rSCAN gives Pb7Si (space group P-43m) a density of states within about 0.2 eV of the Fermi energy of 0.249 states/eV per atom.
HSE06 predicts that CoRh2Zn (space group Cmmm) (on the lattice of IrRh2Zn) has a total magnetic moment per atom of 0.96 Bohr magnetons per atom.
HSE06 predicts that Rb2MgThSe4 (space group P2/m) has a calculated band-gap energy of 2.69 eV.
PBEsol predicts that rhombohedral RbCa2BO3Br2 (space group R32) has a ΔEf of -2.50 eV/atom.
MACE-MPA-0 (machine-learned potential) predicts that monoclinic SrPbMgO2ICl (space group Cm) (at the lattice parameters of SrPbCdO2ICl) has a lowest optical phonon frequency at Γ (imaginary shown as negative) of 35.34 cm-1.
EV93 gives trigonal strontium nitride (Sr3N2) (space group P-3m1) a density of states within about 0.2 eV of the Fermi energy of 1.097 states/eV per atom.
HSE06+D3(BJ) predicts that orthorhombic InBNAs (space group Amm2) has a calculated band-gap energy of 1.89 eV.
r²SCAN+rVV10 predicts that monoclinic ScYTa2O8 (space group P2) (remark: doubtful) has an average electron effective mass of 2.53 m0.